Calculated properties

SrMnSe2O6 (P21/c), (011) surface plane, O termination above Mn, from the bulk band edges by r2SCAN+U => ionisation energy 5.76 eV
V3AgO8 (P21/m), (001) surface plane, Ag termination above O, from the bulk band edges by r2SCAN => ionisation energy 6.41 eV
Ru3Sr2O8 (C2/m), (110) surface plane, O termination above O and Sr, from the bulk band edges by r2SCAN => ionisation energy 3.82 eV
PbLi3KO4 (P-1), (120) surface plane, Li termination above Li, Li and 3 O, from the bulk band edges by HSE06 => ionisation energy 5.88 eV
Mn2Ba2OSe2F2 (I4/mmm), (103) surface plane, MnO termination above Se, from the bulk band edges by HSE06 => ionisation energy 4.45 eV
PbCl2-type barium difluoride, (001) surface plane, F termination above Ba, from the bulk band edges by HSE06 => ionisation energy 7.98 eV
FeMnLiF6 (P321), (11-20) surface plane, a half layer of F termination above Li2F2, from the bulk band edges by HSE06 => ionisation energy 8.16 eV
AlGaSrTe4 (P4/nbm), (110) surface plane, a half layer of Sr termination above Te, from the bulk band edges by HSE06 => ionisation energy 4.35 eV
WLu2O6 (P2/c), (10-1) surface plane, 2 O termination above W, from the bulk band edges by r2SCAN => ionisation energy 7.87 eV
BiSrSe2F (P4/nmm), (001) surface plane, Se termination above Bi, from the bulk band edges by HSE06 => ionisation energy 5.72 eV
SrFePO4F2 (P21/c), (010) surface plane, O termination above Sr, from the bulk band edges by r2SCAN+U => ionisation energy 6.20 eV
WYN3 (P21/m), (100) surface plane, N termination above Y, from the bulk band edges by HSE06 => ionisation energy 5.51 eV
ZnB9N (R-3m), (10-11) surface plane, 3 B termination above B, from the bulk band edges by r2SCAN => ionisation energy 4.58 eV
SiO2 (silicon(IV) oxide) (Cc), (110) surface plane, O termination above Si, from the bulk band edges by r2SCAN => ionisation energy 9.78 eV; vs experiment: SiO2 (amorphous): ionisation energy = 9.4 eV
dolomite-type MnSnB2O6, (0001) surface plane, a half layer of Mn termination above BO3, from the bulk band edges by HSE06 => ionisation energy 5.61 eV
Al4BaO7 (Pmn21), (100) surface plane, Al termination above 2 O, from the bulk band edges by r2SCAN => ionisation energy 7.15 eV